We ran DFT (r2SCAN) on the (010) surface of Ta2Ni2GeSi (Pmc21) (21.2 Å film) and found that its surface energy per unit area is 2.56 J/m². We ran hybrid DFT (HSE06) on the dicalcium stannate (100) surface (Pbam) (d_slab = 11.5 Å) and found that its computed energy gap is 3.08 eV. In experiments on bulk Ca2SnO4 (Pbam), the band gap is 5.05 eV. When the (11-20) surface of FrZnAs (P-6m2) (8.5 Å film) is calculated with DFT-PBEsol, the ionization energy is 3.32 eV. We ran DFT (r2SCAN) on the Mo2Si3C5 (010) surface (Imm2) (d_slab = 22.9 Å) and found that its surface energy per unit area is 1.61 J/m². When Sn5AlZr10 (C2) (pair arrangement: intermediate) is calculated with DFT (r2SCAN), the density of electronic states g(E) within roughly 0.4 eV on either side of the Fermi level is 0.567 states/eV per atom and the energy of the pair relative to the two isolated defects is 0.034 eV. We ran DFT (r2SCAN) on Se_{Te} (site 1 of 3) in Zn7S4Te3 (R3m) (1-in-9 replacement) and found that its cell parameter a is 4.022 Å, its lattice parameter c is 68.92 Å, its doped-site bond distance d_avg, averaged over the 4 nearest neighbours is 2.435 Å and its lattice volume change on a per-atom basis is -1.204 %. We ran DFT (r2SCAN) on neutral Nb_{Ta} in Nb5Ta2 (C2/m) (supercell size: 28 atoms, chemical potential limit: Nb-rich) and found that its defect formation energy is -0.01 eV. We ran vdW-DF2 on Cd4LaZn (Pmma) and found that its density of electronic states g(E) within roughly 0.4 eV on either side of the Fermi level is 0.434 states/eV per atom. We ran r2SCAN+D3(BJ) on a nanosheet of Sb2SeTe2 (P-1) (2 ML) and found that its electron affinity (EA) is 4.40 eV. We ran DFT-PBEsol on Al3GaSb4 (Cc) and found that its computed widest gap in the density of states around E_F is 0.962 eV and its computed energy gap between occupied and unoccupied states is 0.962 eV. When Au4Er (I4/m) is calculated with BEEF-vdW, the density of electronic states g(E) within roughly 0.2 eV on either side of the Fermi level is 1.559 states/eV per atom, the spin polarization ratio near the Fermi energy is -79.94 % and the maximum spin magnetic moment on a single atom is 2.537 μ_B. We ran DFT-PBEsol on the (100) surface of NbPt (Pmma) (9.2 Å film) and found that its surface energy per unit area is 2.43 J/m². We ran r2SCAN+rVV10+SOC on the (10-10) surface of Ba2MgSn6 (P-3m1) (6.0 Å film) and found that its E_vac − E_F is 3.24 eV. We ran hybrid DFT (HSE06) on Au substituting for Pd (site 2 of 2) in D022 TaPd3 (I4/mmm) (1 in 27) and found that its energy of substitution is 0.71 eV. We ran rVV10+SOC on ZnZr3P (Cmcm) and found that its cell volume per atom is 20.3 A^3/atom. When the (001) surface of Na4SnSe4 (P-421c) (3.6 Å film) is calculated with DFT (r2SCAN), the surface energy per unit area is 0.32 J/m².